DFT results

According to r²SCAN ΔSCF, N on O's site next to a vacancy of O in monoclinic HfO2 (space group P21/c) (charge +1, on the O site with 3 Hf at 2.04 to 2.14 Å and the O site with 4 Hf at 2.14 to 2.25 Å, atom: Hf with 5 O at 2.05 to 2.25 Å and 1 N at 2.07 Å, 2.1 Å from the defect) (remark: such values missed their lab check, which had only other elements; the frozen core may make Hf's shifts 10 to 20% too large) has a change in hafnium 4f binding energy from its perfect-crystal value of -0.19 eV, an initial-state component of the hafnium 4f XPS chemical shift, referenced to the defect-free host of -0.09 eV and a final-state term of the Hf 4f CLS (referenced to the defect-free bulk) of -0.10 eV.